Computed values

crystal; symmetry; system; method; result
MnInCr4Se8; F-43m; at 300 K; r²SCAN; "median free path (heat carriers) 79 nm; median speed (heat carriers) 2.2 km/s; median lifetime (heat carriers) 30 ps"
ordered TiGe₁.₅Si₀.₅; Pmma; at 300 K; r²SCAN; "cubic forces at classical thermal displacements percent of harmonic 16; four phonon percent of heat carrying phonons scattering 4; tunnelling percent of conductivity 2"
YBiO₃; Pnma; -; r²SCAN; "rms displacement at 298 K (O, a) 0.095 Å; rms displacement at 298 K (O, b) 0.100 Å; rms displacement at 298 K (O, c) 0.090 Å"
Ga3AlO6; R-3; -; r²SCAN; "energy above hull 21 meV/atom; cohesive energy 5.29 eV/atom; density 5.90 g/cm³"
SrP; P6̄2m; -; r2SCAN and r2SCAN+rVV10; highest polar longitudinal frequency 276 cm-1
CsMnP; P4/nmm; at 300 K; r2SCAN+rVV10; "lattice thermal conductivity 3.8 W/(m K); isotopically pure lattice thermal conductivity 3.8 W/(m K); lattice thermal conductivity in 100 nm grains 2.6 W/(m K); lattice thermal diffusivity 2.5 mm²/s; isochoric heat capacity 1.48 MJ/(m³ K); heat capacity weighted anharmonic linewidth percent of frequency 1.1"
RbCd(CO₃)F; P6̄m2; -; r²SCAN; formation energy -1.89 eV per atom
ScMgZn₂; Fm3̄m; -; r²SCAN; "resistivity rise at 300 K 0.36 % per K; resistivity at 77 K 1.6 μΩ cm; resistivity of 8nm wire along best of three axes at 300 K 19 μΩ cm; current weighted mean free path at 300 K 13 nm; Drude lifetime at 300 K 16 fs; electronic thermal conductivity by Wiedemann Franz at 300 K 75 W/(m K)"